Within r²SCAN, Y segregated at the Σ3 (111)[1-10] symmetric tilt grain boundary in fcc Cu (substituting for Cu in the grain-boundary plane, one solute per 0.66 nm² of GB area) (remark: this method missed its lab check) is found to have a solute binding energy relative to a substitutional site in bulk Cu, negative if bound of 0.09 eV.